DFT results

Q: What does r2SCAN with semicore states give for an O atom (bonded to 1 In and 2 Zn at 1.87 to 2.15 Å) in amorphous In-Ga-Zn oxide (In:Ga:Zn = 5:1:3) (defect-free, quenched sample 2) (remark: such values missed their lab check; a learned potential made the glass)?
A: The ¹⁷O quadrupolar coupling constant C_Q is 2.62 MHz.